First-principles data

With HSE06, we obtain for tetragonal Ba2 H2 Se1 [I4/mmm, No. 139] ([100] axis strained uniaxially by -1.6%) (remark: doubtful: two programs disagree under PBEsol) a hole effective mass (harmonic mean over directions) of 1.853 m₀.
With r2SCAN+rVV10, we obtain for triclinic C12H12N2Te2 [P-1, No. 2] a hole effective mass (harmonic mean over directions) of 1.259 m₀.
With PBEsol, we obtain for cubic Al1 La2 Sc1 Se6 [Fm-3m, No. 225] a hole effective mass (harmonic mean over directions) of 0.368 m₀.
With r2SCAN+D3(BJ), we obtain for rhombohedral Br3 In1 K1 [R3, No. 146] (at the lattice parameters of KInCl3) a hole effective mass (harmonic mean over directions) of 0.996 m₀.
Calculations on trigonal Cd1 S3 Se1 Zn3 [P3m1, No. 156] with PBEsol yield a hole effective mass (harmonic mean over directions) of 0.367 m₀, a Voigt–Reuss–Hill shear modulus of 26.83 GPa, a Young's modulus E in the Hill approximation of 71.22 GPa, a C11 of 104.2 GPa and a C12 of 50.79 GPa.
Calculations on orthorhombic Cs2 Ge1 Te2 [Ibam, No. 72] with PBEsol (remark: doubtful) yield a hole effective mass (harmonic mean over directions) of 0.608 m₀.
Calculations on rhombohedral Li7 Nb1 O6 [R3, No. 146] ((11-20) biaxial strain, ε = -1%) with PBEsol yield a hole effective mass (harmonic mean over directions) of 1.196 m₀, an energy difference ΔE with respect to the unstrained lattice of 1.288 meV/atom and an average in-plane stress (tensile positive) of -1.847 GPa.
Calculations on ScHSSe [Cmc21] (+2% biaxial strain in the (010) plane) with rev-vdW-DF2 yield a hole effective mass (harmonic mean over directions) of 0.513 m₀, a median optical excitation energy of 4.437 eV, an energy difference ΔE with respect to the unstrained lattice of 5.328 meV/atom and an average in-plane stress (tensile positive) of 1.998 GPa.
With r²SCAN, we obtain for CdB2GeO6 [R-3] (remark: doubtful) a hole effective mass (harmonic mean over directions) of 1.669 m₀.
With r2SCAN+rVV10, we obtain for rhombohedral Mo3 S5 Se1 [R3, No. 146] (remark: doubtful) a hole effective mass (harmonic mean over directions) of 1.190 m₀.
Calculations on rhombohedral lithium gallate [R-3m, No. 166] with HSE06 (remark: doubtful) yield a hole effective mass (harmonic mean over directions) of 1.319 m₀.
Calculations on rhombohedral Br1 I6 Rb1 [R-3m, No. 166] with r²SCAN yield a hole effective mass (harmonic mean over directions) of 1.826 m₀.
With TM, we obtain for monoclinic Hf1 S6 Sn1 Ti1 [Cm, No. 8] a hole effective mass (harmonic mean over directions) of 0.920 m₀.
With r²SCAN, we obtain for CsY2TlTe4 [P-6m2] (+2.4% biaxial strain in the (0001) plane, other dimensions held) a hole effective mass (harmonic mean over directions) of 0.728 m₀, an energy difference ΔE with respect to the unstrained lattice of 8.981 meV/atom and an average in-plane stress (tensile positive) of 1.569 GPa.
Calculations on In2Ga2SSe3 [Pm] with vdW-DF-C09 yield a hole effective mass (harmonic mean over directions) of 0.291 m₀.
With GLLB-SC, we obtain for orthorhombic Br1 F3 Pd1 Tl2 [Amm2, No. 38] (+4.5% [001]/[100] shear strain) a hole effective mass (harmonic mean over directions) of 1.343 m₀.
With r²SCAN, we obtain for triclinic Ag1 N4 Na1 Ta2 [P1, No. 1] (at p = 4 GPa) a hole effective mass (harmonic mean over directions) of 1.339 m₀.
Calculations on YAl2BN4 [P2/m] with SCAN yield a hole effective mass (harmonic mean over directions) of 0.460 m₀.
Calculations on tetragonal Cd1 Cs2 Ge1 O4 [I-4, No. 82] with rMGGAC (remark: doubtful) yield a hole effective mass (harmonic mean over directions) of 3.477 m₀.
Calculations on orthorhombic bromine [Cmce, No. 64] with HSE06+D3 (remark: doubtful) yield a hole effective mass (harmonic mean over directions) of 2.849 m₀.
With SCAN+rVV10, we obtain for tetragonal Cd1 Mg2 Te4 Zn1 [I-42m, No. 121] a hole effective mass (harmonic mean over directions) of 0.355 m₀.
Calculations on HfSSe [P63mc] with SCAN+rVV10 yield a hole effective mass (harmonic mean over directions) of 0.323 m₀.
Calculations on monoclinic C5 Fe1 O5 [C2/c, No. 15] with LDA (remark: doubtful) yield a hole effective mass (harmonic mean over directions) of 6.475 m₀.
Calculations on C22H2F10O2Se3 [P-1] with HISS (remark: doubtful) yield a hole effective mass (harmonic mean over directions) of 5.311 m₀.